compound; symmetry; system; functional; remark; result
Ti4N3; Cmmm, #65; -; hybrid DFT (HSE06); without LO-TO splitting; highest Γ-point phonon frequency 647 cm-1
HgAl2Se4; P-42m, #111; -; PET-OMat-S (machine-learned potential); -; lowest zone-centre optic mode frequency (negative when imaginary) 35.36 cm-1
ordered Mg0.5Zn0.5S0.75Te0.25; P3m1, #156; -; PET-MAD-S 1.6 (machine-learned potential); -; "single-crystal elastic constant C44 18.35 GPa; Hill-averaged Poisson ratio 0.320; aggregate compressional wave velocity VP 4.899 km s⁻¹; polycrystalline shear wave velocity 2.519 km s⁻¹; elastic Debye temperature θD 293.8 K"
Sn2PtS3Se3; Cm, #8; (001) in-plane biaxial strain of +1%; r2SCAN+rVV10; -; "elastic strain energy 2.248 meV per atom; direction-averaged in-plane stress σip (positive for tension) 1.536 GPa"
GaAl6P3As4; C2/m; -; SCAN+rVV10; -; formation energy from the elements -0.26 eV atom⁻¹
Ni3In2Bi; P-6m2, #187; -; SevenNet-0 (machine-learned potential); -; lowest zone-centre optic mode frequency (negative when imaginary) 60.70 cm-1
LaOs2Si2; I4/mmm, #139; -; DFT (LDA); -; DOS near EF (about ±0.4 eV) 0.530 states/eV per atom
K5RbOTe2; I4mm, #107; -; DFT-PBEsol; -; formation energy from the elements -1.02 eV atom⁻¹